First-principles data

Crystal & Symmetry & Theory & Calculated band gap [eV] \\
\hline
ErNbAl4 & F-43m & HSE06 & 0.00 \\